Calculated properties

When the (10-10) surface plane of hcp yttrium (film thickness 12.5 Å) is calculated with r²SCAN, the average DOS within approximately ±0.2 eV of the Fermi level is 1.645 states/eV per atom.